DFT results

rev-vdW-DF2 run on reaction Ru(cymene)(chd)* → Ru(cyclo[CH2CHCHCHCHCH])(cymene)* + H* on Ru(10-15), chd: 1,3-cyclohexadiene, cymene: p-cymene finished: r(C···H) of the scissile bond in the transition structure = 1.37 Å, magnitude of the TS imaginary frequency with the slab atoms held fixed = 475 cm-1, net charge on the adsorbate at the saddle point (Bader partitioning) = -0.76 e, ΔZPE‡ (forward) = -0.14 eV